DFT results

When ordered Hf0.5Ti0.5GeO4 (C2/m) is calculated with DFT-HSE06, the theoretical smallest valence-to-conduction band gap at the same k-point is 3.143 eV.
When V4TiC5 (R-3m) (-1% biaxial strain in the (0001) plane) is calculated with DFT-PBEsol, the DOS near EF (about ±0.2 eV) is 0.421 states/eV per atom, the strain energy is 3.654 meV/atom and the average of the two in-plane principal stresses (tension taken as positive) is -6.770 GPa.
We ran PET-OMat-S (machine-learned potential) on Pt2Al (P63/mmc) and found that its incompressibility is 199 GPa.
We ran PET-OMat-S (machine-learned potential) on AgCu2Sn4 (R-3m) and found that its Hill shear modulus is 17.82 GPa, its E_VRH is 48.65 GPa, its elastic tensor component C11 is 83.24 GPa, its elastic tensor component C12 is 54.23 GPa, its elastic tensor component C13 is 45.03 GPa and its elastic tensor component C33 is 85.33 GPa.